Calculated properties

compound  symmetry  system  theory  result
corundum-type Ga₂O₃  -  point defect Si_{Ga}, q = +1  HSE  on-site force constant of Si (softest direction) 23.1 eV/Å²; on-site force constant of Si (intermediate direction) 26.2 eV/Å²; on-site force constant of Si (stiffest direction) 26.2 eV/Å²
cubic BAs  No. 216  point defect Si_{As}, q = -1  HSE  on-site force constant of Si (in any direction) 20.4 eV/Å²
zincblende GaAs  -  point defect Siᵢ, q = +2  r²SCAN  on-site force constant of Si (in any direction) 6.3 eV/Å²
zinc-blende InP  F-43m  Si on P's site, charge -1  GGA-PBEsol  on-site force constant of Si (in any direction) 11.1 eV/Å²
zincblende BP  No. 216  point defect Si_{P}, q = -1  HSE  on-site force constant of Si (in any direction) 22.0 eV/Å²
cubic AlSb  -  point defect Si_{Al}, q = +1  HSE  on-site force constant of Si (in any direction) 10.4 eV/Å²
sapphire (Al₂O₃)  -  point defect Si_{Al}, q = +1  HSE  on-site force constant of Si (softest direction) 27.6 eV/Å²; on-site force constant of Si (intermediate direction) 30.1 eV/Å²; on-site force constant of Si (stiffest direction) 30.1 eV/Å²
c-In₂O₃  -  point defect Si_{In}, +1 charge state, on the S₆ indium site  GGA-PBEsol  on-site force constant of Si (softest direction) 15.4 eV/Å²; on-site force constant of Si (intermediate direction) 18.4 eV/Å²; on-site force constant of Si (stiffest direction) 18.4 eV/Å²
α-GaN  -  point defect Si_{N}, q = -1  GGA-PBEsol  on-site force constant of Si (softest direction) 21.8 eV/Å²; on-site force constant of Si (intermediate direction) 21.8 eV/Å²; on-site force constant of Si (stiffest direction) 22.5 eV/Å²
zincblende AlAs  -  point defect Si_{As}, q = -1  r²SCAN  on-site force constant of Si (in any direction) 12.5 eV/Å²
3C-SiC  -  -  GGA-PBEsol  on-site force constant of Si (in any direction) 25.2 eV/Å²